DFT (r2SCAN) predicts that a (110)-oriented surface of TaNiAl2 (#123) (8.0 Å film) has a work function φ of 4.41 eV.
DFT (PBEsol) gives a (001)-oriented surface of K2NbCl2Br4 (#12) (5.9 Å film) a work function φ of 4.20 eV.
hybrid DFT (HSE06) predicts that a (001)-oriented surface of BaCuGa2 (#63) (10.6 Å film) has a work function φ of 3.60 eV.
DFT-LDA gives the (100) surface of BaGa (I4/mmm) (7.3 Å film) a work function φ of 2.20 eV.
r²SCAN+SOC gives a (010)-oriented surface of dicopper tin trisulfide (Cu2SnS3) (#44) (22.8 Å film) a work function φ of 4.85 eV.
DFT (r2SCAN) predicts that a (110)-oriented surface of Ba4PtAg2 (#12) (4.5 Å film) has a work function φ of 2.32 eV.
DFT (r2SCAN) predicts that the (110) surface of FePd2Zn (P4/mmm) (3.9 Å film) has a work function φ of 4.58 eV.
DFT (r2SCAN) gives a (110)-oriented surface of RuPd5GeSi2 (#38) (5.2 Å film) a work function φ of 4.55 eV.
DFT (PBEsol) predicts that a (110)-oriented surface of HfTiCu (#129) (4.3 Å film) has a work function φ of 4.07 eV.
HSE06+D3(BJ) predicts that a sheet of TaNi2Te2 (Pnma) (1 layer) (remark: doubtful) has a work function φ of 4.53 eV.
hybrid DFT (HSE06) gives the (110) surface of Ir4Rh4Ni (I4/mmm) (11.3 Å film) a work function φ of 5.30 eV.
optPBE-vdW gives a (100)-oriented surface of SnTe5 (#10) (11.0 Å film) a work function φ of 5.31 eV.